Compound  Space group  Theory  Result
CaYMg  P4/nmm  DFT-r2SCAN  electrons per atom (filled shells, Y 4d) 2.3; band centre from the Fermi level (filled shells, Y 4d) -1.00 eV
Pr2Zn3Ge6  Cmcm  DFT-r2SCAN  states at the Fermi level per eV per atom of its element (Pr 5d) 0.38; states at the Fermi level per eV per atom of its element (Zn 3d) 0.009; states at the Fermi level per eV per atom of its element (Ge 4s) 0.028; states at the Fermi level per eV per atom of its element (Ge 4p) 0.18
NpCoI$_6$  No. 12  DFT-HSE06  calculated band gap 1.96 eV
NaNb3O8  Pmmn  DFT-r2SCAN  formation energy -2.82 eV/atom